With r2SCAN+rVV10, we obtain for In2AlAsP2 (space group I-4m2) a mean atomic volume of 24.4 A^3/atom. With r²SCAN, we obtain for Fe3Au (space group Pm-3n) a mean atomic volume of 13.7 A^3/atom. Calculations on Ga2 Ge1 (space group Cmcm) with r²SCAN yield a mean atomic volume of 20.2 A^3/atom. Calculations on GeNbO4 (space group C2/m) with r²SCAN yield a mean atomic volume of 10.5 A^3/atom. Calculations on Li1 N4 Ta1 W1 (space group Pmn2₁) with r²SCAN yield a mean atomic volume of 13.0 A^3/atom. Calculations on Rh4GeTe3 (space group Cmcm) with r²SCAN yield a mean atomic volume of 18.9 A^3/atom. With r2SCAN+rVV10, we obtain for SnMoO5 (space group P21/c) a mean atomic volume of 12.0 A^3/atom. Calculations on As2 Mn1 Zn2 (space group Ibam) with r²SCAN yield a mean atomic volume of 20.4 A^3/atom.